compound; case; functional; remark; solute segregation energy from its most stable site in bulk Rh to the most favourable segregation site (negative for exothermic segregation) [eV]
Ta at the Σ5 (310)[001] symmetric tilt grain boundary in fcc Rh; 1.09 solute atoms per nm²; DFT (PBEsol); the same calculation in r2SCAN missed its lab check; -0.22